Calculated properties

Within r2SCAN+D4, HIClO (P-1) is found to have a total magnetic moment per atom of 0.00 Bohr magnetons per atom.
Within r²SCAN, TlYSe2 (R-3m) is found to have a total magnetic moment per atom of 0.00 Bohr magnetons per atom.
AgScTe2 (P-42_1m) was studied in r²SCAN, where its total magnetic moment per atom equals 0.00 Bohr magnetons per atom.
Rb2NiCl6 (P6_3mc) was studied in r2SCAN+rVV10, where its total magnetic moment per atom equals 0.00 Bohr magnetons per atom.
RbLuW2O8 (P4/nnc) was studied in HSE, where its total magnetic moment per atom equals 0.00 Bohr magnetons per atom.
Within r2SCAN+rVV10, CuAc2O4 (I4/mmm) is found to have a total magnetic moment per atom of 0.00 Bohr magnetons per atom.
CaCo2O4 (Pnma) was studied in r2SCAN+U, where its total magnetic moment per atom equals 0.00 Bohr magnetons per atom.
Ba5Al5Pb (P-6m2) was studied in r²SCAN, where its total magnetic moment per atom equals 0.00 Bohr magnetons per atom.
Within r²SCAN, Ca4LaSbTe4 (Cmmm) is found to have a total magnetic moment per atom of 0.00 Bohr magnetons per atom.
TlMnF6 (P-1) was studied in r2SCAN+U, where its total magnetic moment per atom equals 0.00 Bohr magnetons per atom.
Within r²SCAN, Mn4FePd3 (I4/mmm) is found to have a total magnetic moment per atom of 0.23 Bohr magnetons per atom.
Within GGA-PBE, antiperovskite Sc3AlC is found to have a total magnetic moment per atom of 0.00 Bohr magnetons per atom.
RbMoCl6 (Cm) was studied in r2SCAN+U (remark: the magnetic order is undecided), where its total magnetic moment per atom equals 0.00 Bohr magnetons per atom.
LuNi2Pb (Fm-3m) was studied in r²SCAN, where its total magnetic moment per atom equals 0.00 Bohr magnetons per atom.
Rb2AgSbCl6 (Fm-3m) was studied in HSEsol, where its total magnetic moment per atom equals 0.00 Bohr magnetons per atom.
Within r2SCAN+rVV10, Cs3P7 (R3) is found to have a total magnetic moment per atom of 0.00 Bohr magnetons per atom.
Within GGA-PBE, Cs3CuO3 (R3) is found to have a total magnetic moment per atom of 0.29 Bohr magnetons per atom.
Na3NiCo2O6 (C2/m) was studied in r²SCAN (remark: the magnetic order is undecided), where its total magnetic moment per atom equals 0.00 Bohr magnetons per atom.
K3CrF6 (P21/c) was studied in r2SCAN+U (remark: the magnetic order is undecided), where its total magnetic moment per atom equals 0.30 Bohr magnetons per atom.
Within r2SCAN+D4, AsCl3 (arsenous chloride) (Pnma) is found to have a total magnetic moment per atom of 0.00 Bohr magnetons per atom.
Within r²SCAN, LiScS2 (P4/mmm) is found to have a total magnetic moment per atom of 0.00 Bohr magnetons per atom.
CsTl2TaS4 (P-42_1c) was studied in r²SCAN, where its total magnetic moment per atom equals 0.00 Bohr magnetons per atom.
Cs2BaSrBi2 (P21/m) was studied in r2SCAN+rVV10, where its total magnetic moment per atom equals 0.00 Bohr magnetons per atom.
Within r²SCAN, PbCl2 (lead dichloride) (Fm-3m) is found to have a total magnetic moment per atom of 0.00 Bohr magnetons per atom.
Within r²SCAN, TlBI4 (I4_1/amd) is found to have a total magnetic moment per atom of 0.00 Bohr magnetons per atom.
Within r2SCAN+rVV10, Cs3OBr (P6_3/mmc) is found to have a total magnetic moment per atom of 0.00 Bohr magnetons per atom.
Ba2Cd (I4/mmm) was studied in GGA-PBE, where its total magnetic moment per atom equals 0.00 Bohr magnetons per atom.
Within r²SCAN, GaOs2O6 (P2_1/c) (remark: the magnetic order is undecided) is found to have a total magnetic moment per atom of 0.00 Bohr magnetons per atom.
Within r2SCAN+U, MnSbO3 (Pnma) (remark: the magnetic order is undecided) is found to have a total magnetic moment per atom of 0.00 Bohr magnetons per atom.
Within r²SCAN, Y2ZnTlBi (R3m) is found to have a total magnetic moment per atom of 0.00 Bohr magnetons per atom.
CaCd2As2 (P-3m1) was studied in r²SCAN, where its total magnetic moment per atom equals 0.00 Bohr magnetons per atom.
Within r²SCAN, Gd2C6P (P-3m1) is found to have a total magnetic moment per atom of 0.00 Bohr magnetons per atom.